Calculated properties

(2 1 1)-oriented LaGeH surface [No. 62] by r²SCAN => γ_surf 0.98 J m-2
Y₂Co₃Ru [No. 166] by r²SCAN => maximum atomic magnetic moment μ_max 1.68 Bohr magnetons, saturation magnetic polarisation Js 0.53 T, magnitude of the spin polarisation of the Fermi-level density of states 34 %
LaMoO₄ [No. 15] by r²SCAN => atomic volume 13.8 Å³ per atom
Lu₂MnSe₄ spinel by r²SCAN => bulk modulus K 60 GPa
MgHf₂O₅ [No. 63] by r²SCAN => bulk modulus K 161 GPa
Ni3V2O8 [Cmce] by r2SCAN+U+rVV10 => shear modulus 72 GPa, Young's modulus of elasticity 185 GPa
Nb3Ni2Si [Fd-3m] by GGA-PBEsol => magnetic moment per atom 0.00 μ_B/atom
La₇PBr₁₂ [No. 148] by r2SCAN+rVV10 => atomic volume 34.3 Å³ per atom
Mg₂CdZnS₄ [No. 121] by r²SCAN => maximum directional lattice thermal conductivity at 300 K from the Boltzmann transport equation with r2SCAN 10.92 W/mK
Ti₅Mo₃ [No. 12], wavelength: 633, thickness: 10 by r2SCAN+rVV10, for the best-conducting or the mean polarisation (remark: above a zero of ε1 at 2.24 eV that is too damped to count) => lowest plasmon energy (best-conducting or mean polarization) 9.99 eV
Ba₁₁Cd₈Bi₁₄ [No. 12] by r²SCAN => magnetic moment per atom 0.00 μ_B/atom
TaNb4C4 [I4/m] by Eliashberg theory (on r2SCAN's linear response, with PBEsol's spin-orbit correction) => Sommerfeld constant from r2SCAN with any spin-orbit coupling correction included 11.87 mJ/(mol K²), anisotropic Eliashberg Tc with the r2SCAN functional (incl. SOC correction, if any) 5.4 K, electron-phonon mass enhancement parameter λ 0.60, superconducting transition temperature from isotropic Eliashberg theory 4.6 K, superconducting gap variation across the Fermi surface (r2SCAN, SOC-corrected where applicable) 57 %, clean-limit London penetration depth (r2SCAN, with any spin-orbit correction) 63 nm